Calculated properties

Crystal	Symmetry	Functional	VRH shear modulus G [GPa]	Polycrystalline Young's modulus (Hill) [GPa]	Elastic tensor component C11 [GPa]	Elastic tensor component C12 [GPa]	Elastic tensor component C13 [GPa]	Elastic tensor component C33 [GPa]
Mn₄S₃Se	P3m1, #156	SevenNet-l3i5 (machine-learned potential)	13.43	37.74	85.87	60.66	54.45	84.62